[PBEsol] indium gallium antimonide In2GaSb3 in Imm2 (remark: without LO-TO splitting): maximum zone-center phonon frequency (no LO-TO splitting) = 204 cm-1